First-principles data

Al₃Ir₂NiZrSc₂ (space group Amm2) by r²SCAN → interband ε2 (3 eV) 15, interband ε2 (5 eV) 8.5
Zr₂Ba₃O₆ (space group I4/mmm) by r²SCAN → sunlight absorbed by an opaque piece 81 %, daylight through a 10 nm film 85 %, width of hyperbolic range 0.00 eV, mean interband ε2 from 800 to 2500 nm 4.0
Al₂Rh₃W (space group P4/mmm) by r²SCAN → states at Fermi level with spin-orbit coupling 0.26 per eV per atom, cohesive energy with spin-orbit coupling 5.88 eV/atom
C₁₄H₂₂ (space group P2₁/c) by r²SCAN+rVV10 → mean Bader charge (C) -0.01 e, mean Bader charge (H) 0.01 e
NbNa₃S₄ (space group Fdd2) by r²SCAN shifted to the HSE06 gap → onset of direct absorption at 1 per μm 3.29 eV, calculated onset above band gap 0.10 eV, onset of direct absorption at 10 per μm 3.47 eV, direct absorption at 589 nm 0.00 per μm, efficiency of an ideal solar cell 0.5 μm thick by direct absorption 2.4 %
GdThB8 (space group Cmmm) by r²SCAN → electrons per atom (filled shells, Gd 5d) 1.9, band centre from the Fermi level (filled shells, Gd 5d) -3.97 eV, electrons per atom (filled shells, Gd 4f) 7.1, band centre from the Fermi level (filled shells, Gd 4f) -5.24 eV, electrons per atom (filled shells, Th 6d) 2.3, band centre from the Fermi level (filled shells, Th 6d) -4.47 eV
InCo₄Y₂Ge₃ (space group P4̄m2) by r²SCAN → mean Bader basin volume (Y) 15.2 Å³, mean Bader basin volume (Co) 15.2 Å³, mean Bader basin volume (In) 18.9 Å³, mean Bader basin volume (Ge) 18.5 Å³
PuTlNa₂I₆ (space group R3) by r²SCAN+rVV10 → distance to the next valence band of its spin 0.13 eV, distance to the valence top of the other spin 0.50 eV
MnInAlS4 (space group I-4) by r²SCAN → mean spins with what they induce (Mn) 5 μB
ZnHgGeS₄ (space group I4̄) by r²SCAN → electron mass (in the ab plane) 0.24 m_e, electron mass (along c) 0.28 m_e
C₁₈H₁₈N₂O (space group P2₁) by r²SCAN+rVV10 → electrons per atom (filled shells, N 2p) 3.5, band centre from the valence band top (filled shells, N 2p) -5.12 eV
Sn₄ZnRh₃Sr₂ (space group P4̄m2) by r²SCAN → states at Fermi level with spin-orbit coupling 0.63 per eV per atom
AlZn₃Au₄ (space group I4/mmm) by r²SCAN → volume 16 Å³/atom
Sn₃Zn₆Ba₂ (space group P6̄2m) by r²SCAN → states at the Fermi level 0.24 per eV per atom
AgTeO₃ (space group P2₁/c) by r²SCAN → electrons per atom (filled shells, Ag 4d) 9.9, band centre from the valence band top (filled shells, Ag 4d) -1.51 eV, electrons per atom (filled shells, Te 5s) 1.1, band centre from the valence band top (filled shells, Te 5s) -9.38 eV, electrons per atom (filled shells, Te 5p) 1.6, band centre from the valence band top (filled shells, Te 5p) -5.50 eV
CoZrLa (space group P4/nmm) by r²SCAN → absorption of a small sphere in water (400 to 700 nm) 12 μm²/μm³, absorption of a small sphere in water (700 to 1350 nm) 4.9 μm²/μm³
CrRbCl₃ (space group C2/c) by r²SCAN+U+rVV10 → hole mass (at 2° from the normal to the bc plane) 6.2 m_e, hole mass (along b) 16 m_e, hole mass (at 2° from c) 49 m_e
InMg₄La₁₅ (space group P4/mmm) by r²SCAN → field gradient Vzz (In) -0.02 ×10²¹ V/m²
MgIn2F4 (space group C2/c) by r²SCAN → mean electron effective mass 0.75 m_e
Tl3ScSb2S6 (space group C2/m) by r²SCAN+rVV10 → distance to the next valence band 0.18 eV
ErDyO₂Te (space group P2₁/m) by r²SCAN shifted to the HSE06 gap → refractive index at long wavelengths 2.37, electronic permittivity 5.62, refractive index at 589 nm 2.50, birefringence at long wavelengths 0.137, birefringence at 589 nm 0.184, Abbe number 14
Rh₅Ca₂Si₄ (space group Fmmm) by r²SCAN → permittivity at 633 nm (ε1) -1.8, permittivity at 633 nm (ε2) 12
Na3AsS4 (space group I-43m) by r²SCAN shifted to the HSE06 gap → refractive index at long wavelengths 2.11, electronic permittivity 4.47, refractive index at 589 nm 2.20, onset of direct absorption at 1 per μm 3.63 eV, calculated onset above band gap 0.94 eV, onset of direct absorption at 10 per μm 4.10 eV
C₆H₁₅BaO₁₃P₃ (space group P1̄) by r²SCAN+rVV10 shifted to the HSE06 gap → onset of direct absorption at 1 per μm 5.24 eV, calculated onset above band gap 0.45 eV, onset of direct absorption at 10 per μm 5.33 eV, direct absorption at 589 nm 0.00 per μm, efficiency of an ideal solar cell 0.5 μm thick by direct absorption 0.0 %